Formula & System & Method & Remark & Attacked-Mg Bader charge [e] & q$_{Bader}$(leaving O) [e] \\
\hline
amorphous MgSiO$_{3}$ network & reaction Mg-O + H2 → Mg-H + H-O of one molecule with one Mg-O bond, at one 1.99 Å bond picked as typical, with the attacked Mg bonded to 5 O, and the leaving O to 1 Si and 2 Mg at angles of 121° and 145° to the bond, before the molecule comes & r2SCAN+rVV10 & a learned potential made the glass & 1.71 & -1.63 \\